Computed values

PBEsol+SOC run on SnNi2Ce2 (0 0 1) surface (space group Immm), 3.9 Å film finished: work function = 2.39 eV
DFT (r2SCAN) run on Al8NP7 (space group P-4m2), neutral vacant Al site (VAl) (next to 4 P), 64-atom cell, from the pure elements finished: formation energy = 5.43 eV
DFT (PBEsol) run on V2ZrB2 (space group I4/mmm) finished: formation energy = -0.67 eV per atom
r²SCAN+rVV10 run on NiScMg (10-10) surface (space group P-62m), 6.1 Å film finished: work function = 3.39 eV
r²SCAN+D3(BJ) run on ordered In0.125Ga0.875As (space group Pm), neutral H interstitial (H_i), 32-atom cell, from the pure elements (remark: doubtful: it includes the strain energy of another functional's geometry) finished: formation energy = 1.76 eV
HISS run on CaScNi2Al4 (space group Amm2), (010) surface, 4.0 Å film finished: calculated band gap = 0.00 eV
DFT (PBEsol) run on FeCrW2Mn12 (space group Imm2) finished: mean distance from Cr to its 14 nearest neighbours = 2.621 Å
RS-DDH run on Ga3P2As (space group C2/m), neutral vacant Ga site (VGa) (next to 1 Ga and 3 P), 36-atom cell (remark: doubtful: a missing or small moment may come from starting with too little spin, or none) finished: net spin moment of the cell = 0.000 μB, largest spin moment on one atom = 0.000 μB
hybrid DFT (HSE06) run on PdLaSb2 (1 0 0) surface (space group P4/nmm), 9.0 Å film finished: work function = 3.79 eV
hybrid DFT (HSE06) run on Al3CuFe2, thin film exposing the (110) face, about 8 Å thick, with Ag for the outermost Cu finished: density of states within about 0.2 eV of the Fermi level = 0.198 states/eV per atom, spin polarisation near the Fermi level = 23.81 %, largest spin moment on one atom = 2.860 μB
DFT (r2SCAN) run on Na3Sr3Sb2Bi (space group P-62m) finished: formation energy = -1.00 eV per atom
optB88-vdW run on Mg4IrRh3 (space group R-3m), (10-10) surface, 3.8 Å film (remark: doubtful: it includes the strain energy of another functional's geometry) finished: surface energy = 1.51 J/m²
DFT (r2SCAN) run on Rb4Mg4Bi3As (space group I4mm) finished: formation energy = -0.66 eV per atom
DFT (PBEsol) run on Y6SbTe3S2 (space group C2/m) finished: formation energy = -1.62 eV per atom
DFT (r2SCAN) run on minium (Pb3O4), Se on the O site (SeO) (site 2 of 2), 1 in 16 finished: substitution energy = 2.15 eV
hybrid DFT (HSE06) run on AlIn2P3 (space group Pm) finished: calculated widest gap near the Fermi level = 2.104 eV, calculated gap between filled and empty levels = 2.104 eV
hybrid DFT (HSE06) run on NbAgCs2S4 (space group Fddd) finished: formation energy = -1.17 eV per atom
hybrid DFT (HSE06) run on Sn2PtLa2 (space group C2/m) finished: density of states within about 0.2 eV of the Fermi level = 0.458 states/eV per atom
r²SCAN+SOC run on ScZr2Al3 (space group Imma) finished: calculated band gap = 0.00 eV
DFT (r2SCAN) run on hexagonal Gd2O3 (0001) surface (space group P-3m1), 5.8 Å film finished: calculated band gap = 3.82 eV [experiment: bulk Gd2O3 (Ia-3): band gap 5.3 eV (approximate)]
PET-OMat-S (machine-learned potential) run on ordered La2S0.5Se2.5 (space group Immm) finished: lowest optical phonon at the zone centre (negative if imaginary) = 29.44 cm⁻¹
DFT (LDA) run on Al3PAsSb (space group C2221), (110) surface, 11.0 Å film finished: electron affinity = 4.27 eV
hybrid DFT (HSE06) run on V4C2PS (space group P-6m2), neutral vacant S site (Va_S), 32-atom cell finished: density of states within about 0.4 eV of the Fermi level = 0.398 states/eV per atom
WC run on In2Sc4O (0 0 1) surface (space group I4/mmm), 15.1 Å film finished: density of states within about 0.2 eV of the Fermi level = 0.565 states/eV per atom